DFT results

Formula; Symmetry; System; experimental value; Theory; Calculated E_gap [eV]
yttrium fluoroselenide (YSeF); P6₃/mmc; (112̄0) slab, 3.9 Å slab; -; hybrid DFT (HSE06); 2.39
MgSc₂Br₆ (magnesium scandium bromide); C2/m; free-standing 2D crystal, 2-layer stack; -; N12; 0.00
intermetallic Pt₂Pd₃Zn₂; -; (100)-cut slab, thickness ≈ 13 Å, indices referred to the ordered cell, Au substituted for the outermost Pd; -; DFT (r2SCAN); 0.00
Nb2NiGe2; C2/m; (100) surface, 17.1 Å film; -; r2SCAN+rVV10; 0.00
intermetallic Mg₈Bi; I4/mmm; -; -; r2SCAN+SOC; 0.00
intermetallic CaPtAl; -; (100)-cut slab, ~7 Å thick, outermost Al replaced by Sn; -; HISS+SOC; 0.00
Cd₂Pb₆TeSSe₆; I4mm; -; -; DFT-PBEsol; 0.00
intermetallic SrTiIr (100) surface; P4/nmm; 10.7 Å slab; -; DFT-PBEsol; 0.00
BaInP (barium indium phosphide); Pnma; -; -; DFT (r2SCAN); 0.00
intermetallic TiAgIn; -; (112̄0)-cut slab, ~9 Å thick, outermost Ag replaced by Hg; -; hybrid DFT (HSE06); 0.00
intermetallic Ti₆CoCu₅ (010) surface; Cmm2; 19.4 Å slab; -; DFT-PBEsol; 0.00
L21 SnNi₂Nb (110) surface; -; 10.8 Å slab; bulk SnNi2Nb (Heusler, Fm-3m): band gap = 0 eV (a metal, no gap); DFT (r2SCAN); 0.00
Ti₅Ru₆As (titanium ruthenium arsenide); Immm; -; -; r2SCAN+D3(BJ); 0.00
In3Ga2Te5; C2/m; -; -; DFT (LDA); 0.00
pyrite-type lithium superoxide (001) surface; -; 4.8 Å slab; -; r2SCAN+D4; 0.00
MgPSe3; R-3; -; -; MVS; 2.79